First-principles data

Formula & Case & experimental value & Functional & Remark & Result \\
\hline
zinc selenide & P at an interstitial site & - & DD-RSH-CAM & a lower state may be missing; a charge may not be stable; this method missed its lab check & ε(+/0) − E_v 1.73 eV; E_c − ε(+/0) 1.36 eV; ε(0/−) − E_v 1.82 eV; E_c − ε(0/−) 1.27 eV \\
As_S in free-standing monolayer 1T-SnS2 & - & - & dielectric-dependent range-separated hybrid r²SCAN & such values missed their lab check & ε(+/−) − E_v 1.80 eV; E_c − ε(+/−) 1.79 eV; (+1/-1) charge transition level relative to the vacuum level -6.23 eV \\
silicon & substitutional Ir, ground-state structure at each charge state q & Si (Fd-3m): defect level below the conduction band 0.24 eV (for Ir, acceptor, substitutional, DLTS) & hybrid DFT (HSE06) & the spin is unsure & ε(0/−) − E_v 0.93 eV; pressure coefficient of ε(0/-1) − E_V -8 meV/GPa; pressure coefficient of the (0/-1) transition level relative to the conduction band, as depth below the CBM -10 meV/GPa \\
Al adatom defect in free-standing monolayer InSe & - & - & rev-vdW-DF2 & such values missed their lab check & ε(2+/+) − E_v -0.63 eV; E_c − ε(2+/+) 2.09 eV; (+2/+1) charge transition level relative to the vacuum level -6.78 eV \\